Calculated properties

Sr2SiSe2S2 (space group P21/m) was studied in r²SCAN+rVV10 shifted to the HSE06 gap, where its refractive index nearly perpendicular to (100) at a wavelength of 589 nm equals 2.31, its index of refraction at 589 nm for light polarized 6° from the c-axis equals 2.32 and its refractive index for 589 nm light polarised parallel to the b-axis equals 2.33.

Within r²SCAN+U shifted to the HSE06 gap, CoGe2F6 (space group C2/c) is found to have an index of refraction at 589 nm for light polarized 13° from the c-axis of 1.65, a refractive index for 589 nm light polarised parallel to the b-axis of 1.67 and a refractive index at 589 nm in a direction 28° from the a axis of 1.71.

Within r²SCAN shifted to the HSE06 gap+SOC, the potassium thallium iodide KTl2I3 (space group Immm, orthorhombic) is found to have an a-axis refractive index at 589 nm of 2.35, a refractive index for 589 nm light polarised parallel to the b-axis of 2.45 and a refractive index n in the crystallographic c direction at λ = 589 nm of 2.35.

Ca2H3Br (space group P-3m1, trigonal) was studied in r²SCAN shifted to the HSE06 gap, where its ordinary refractive index at 589 nm equals 2.25 and its refractive index n in the crystallographic c direction at λ = 589 nm equals 2.08.

Zn2FeSbO6 (space group P21/m, monoclinic) was studied in r²SCAN+U shifted to the HSE06 gap, where its refractive index at 589 nm in a direction 26° from the a axis equals 2.16, its index of refraction at 589 nm for light polarized 27° from the c-axis equals 2.19 and its refractive index for 589 nm light polarised parallel to the b-axis equals 2.20.

NaAg2AuCl8 (space group P2/m) was studied in r²SCAN+rVV10 shifted to the HSE06 gap, where its refractive index for 589 nm light polarised parallel to the b-axis equals 1.70, its principal refractive index at 589 nm (axis nearly normal to the ab plane) equals 2.09 and its refractive index at 589 nm in a direction 8° from the a axis equals 2.38.

Within r²SCAN shifted to the HSE06 gap, K2P2O5F2 (space group C2/c, monoclinic) is found to have a refractive index at 589 nm in a direction 36° from the a axis of 1.47, a refractive index for 589 nm light polarised parallel to the b-axis of 1.47 and an index of refraction at 589 nm for light polarized 34° from the c-axis of 1.51.

Within r²SCAN+rVV10 shifted to the HSE06 gap, C14H8ClCuN4 (space group P2/c, monoclinic) is found to have a refractive index at 589 nm in a direction 29° from the a axis of 1.65, an index of refraction at 589 nm for light polarized 26° from the c-axis of 2.35 and a refractive index for 589 nm light polarised parallel to the b-axis of 2.80.

Within r²SCAN+rVV10 shifted to the HSE06 gap, Mg3SnTe4 (space group I-42m) is found to have an ordinary refractive index at 589 nm of 3.68 and a refractive index n in the crystallographic c direction at λ = 589 nm of 3.10.

Within r²SCAN+rVV10 shifted to the HSE06 gap, the potassium gold uranium selenide K2Au2USe4 (space group C2/m, monoclinic) is found to have a principal refractive index at 589 nm (axis nearly normal to the ab plane) of 2.72, a refractive index for 589 nm light polarised parallel to the b-axis of 3.07 and a refractive index at 589 nm in a direction 6° from the a axis of 3.29.

the sodium lithium protactinium selenide NaLi3Pa2Se6 (space group C2/m, monoclinic) was studied in r²SCAN shifted to the HSE06 gap, where its index of refraction at 589 nm for light polarized 24° from the c-axis equals 2.43, its n(589 nm) at 44° from the b axis equals 2.50 and its refractive index at 589 nm in a direction 44° from the a axis equals 2.74.

Within r²SCAN+U shifted to the HSE06 gap, MgCo4O8 (space group R3m) is found to have an ordinary refractive index at 589 nm of 3.70 and a refractive index n in the crystallographic c direction at λ = 589 nm of 2.96.